We ran DFT-PBEsol on CsFeF6 (R-3m) (remark: doubtful) and found that its directional harmonic mean hole mass ⟨1/mh*⟩⁻¹ is 5.454 m0.
We ran r2SCAN+rVV10 on ordered Sn0.5Ge0.125Si0.375 (Cm) and found that its formation energy is 0.1 eV atom⁻¹.
We ran DFT-HSE06 on Sc2AlN3 (I4/mmm) (at 4.5 GPa) and found that its ΔV/V is -1.929 %.
We ran PET-OMat-S (machine-learned potential) on Al3SiCN3 (Pm) and found that its formation energy is -1.1 eV atom⁻¹.
When LaCu2Pt3 (Cmmm) is calculated with r2SCAN+SOC, the electronic density of states near the Fermi level (within about 0.2 eV) is 0.459 states/eV per atom.
We ran DFT-PBEsol on MgCdGe2P4 (I-4) and found that its K0 is 71 GPa.
When HfIrCu (Cmcm) (-1.5% biaxial strain parallel to (010)) is calculated with rVV10, the computed energy gap is 0.0 eV.
We ran DFT-r2SCAN on GaAl6Sb4As3 (R3m) and found that its mean atomic volume is 26 Å3/atom.
We ran DFT-r2SCAN on Sn2Ge3Se6 (C2) (remark: without LO-TO splitting) and found that its highest-frequency Γ mode without LO–TO splitting is 195 cm^-1.
When CaLa (P4/nmm) is calculated with DFT-PBEsol, the ρλ along the c-axis is 26.23 10⁻¹⁶ Ω m².
We ran DFT-r2SCAN on YPdAgGe2 (I-4m2) and found that its electronic density of states near the Fermi level (within about 0.2 eV) is 0.309 states/eV per atom.
We ran optB86b-vdW on ordered Mg0.5Hg0.5Se (Cm) (remark: doubtful: it includes the strain energy of another functional's geometry) and found that its formation energy is -0.7 eV atom⁻¹.
We ran EAM (force field) on ZrFe5 (F-43m) and found that its mean atomic volume is 13 Å3/atom.
We ran HSE12s on V2Pd (Fmmm) (remark: without LO-TO splitting) and found that its highest-frequency Γ mode without LO–TO splitting is 324 cm^-1.
We ran WC on ordered CdS0.25Se0.75 (Pm) (remark: doubtful: it includes the strain energy of another functional's geometry) and found that its formation energy is -0.6 eV atom⁻¹.
When Sc2PbSnO6 (R3) (+1% biaxial strain parallel to (0001)) is calculated with DFT-HSE06, the lowest zone-center optical phonon frequency (negative if imaginary) is 77.62 cm^-1.
When BiPTe2IBr (Pm) is calculated with r2SCAN+D3(BJ), the computed energy gap is 0.6 eV.
We ran PET-OMat-S (machine-learned potential) on CoPdSi (F-43m) and found that its polycrystalline longitudinal sound velocity is 5.621 km s⁻¹, its aggregate shear-wave velocity VS is 2.717 km s⁻¹ and its Debye temperature from elastic wave velocities is 378.1 K.
When La3CuN (P4/mmm) is calculated with DFT-PBEsol, the ħω_p (directional average) is 4.600 eV, the bare in-plane plasma frequency ωp,ab is 4.961 eV, the Drude ħω_p (c-axis component) is 3.774 eV, the product of resistivity and electron mean free path, averaged over directions is 11.56 10⁻¹⁶ Ω m², the product of resistivity and electron mean free path in the ab plane is 10.08 10⁻¹⁶ Ω m² and the ρλ along the c-axis is 16.36 10⁻¹⁶ Ω m².
We ran DFT-r2SCAN on Al2SiSe (I-42d) and found that its formation energy is -0.4 eV atom⁻¹.
We ran BLYP+D3(BJ) on ordered HgSe0.125Te0.875 (P-4m2) (in the Cd8SeTe7 lattice) and found that its computed energy gap is 0.0 eV.
We ran DFT (LDA) on Hf2SnS5Se (P3m1) and found that its computed minimum direct band gap is 1.253 eV.
When KHg2GaSe4 (I-4) is calculated with DFT-PBEsol, the mean atomic volume is 30 Å3/atom.
When Bi4Te4SeS (P2/m) is calculated with MACE-MPA-0+D3(BJ) (machine-learned potential), the mean atomic volume is 31 Å3/atom.
When Ta4TiVN6 (P-6) is calculated with DFT (LDA), the formation energy is -1.6 eV atom⁻¹.
When La2Hf2O7 (C2/m) is calculated with MACE-MPA-0+D3(BJ) (machine-learned potential), the lowest zone-center optical phonon frequency (negative if imaginary) is 67.20 cm^-1.
We ran r2SCAN+D3(BJ) on NbS2H (R3m) and found that its cell length a is 3.322 Å, its lattice constant c is 18.73 Å, its volumetric mass density is 4.399 g/cm³ and its average nearest-neighbor distance ⟨dNN⟩ is 2.216 Å.
We ran DFT-PBEsol on Ta2CO (P4/mmm) and found that its formation energy is -0.9 eV atom⁻¹.
When 2H-WSe2 (+4.5% biaxial strain parallel to (0001)) is calculated with rVV10, the E_strain is 50.53 meV per atom and the mean biaxial stress (tension positive) is 7.851 GPa.
We ran r2SCAN+SOC on In7Sn2 (P-31m) (+1.6% biaxial strain in the (11-20) plane) and found that its electronic density of states near the Fermi level (within about 0.2 eV) is 0.437 states/eV per atom, its E_strain is 2.892 meV per atom and its mean biaxial stress (tension positive) is 1.180 GPa.
We ran LAK on SrNiMn2 (R3m) (remark: not the ground state) and found that its electronic density of states near the Fermi level (within about 0.2 eV) is 0.442 states/eV per atom, its Fermi-surface average of vF is 4.397 10⁵ m/s, its spin polarization near the Fermi level is -5.95 % and its largest on-site spin moment is 3.965 μB.
We ran HISS on TaNi6Al (P4/mmm) and found that its mean atomic volume is 11 Å3/atom.